Calculated properties

crystal	case	theory	remark	kt² [%]
wurtzite AlN with Hf on 6.25% of the cation sites and compensating vacancies on 2.08% of the cation sites	(0001) film at 0% biaxial strain, one quasi-random Al44Hf3N48 cell	DFT (PBEsol)	the same calculation in r2SCAN+rVV10 missed its lab check	10.3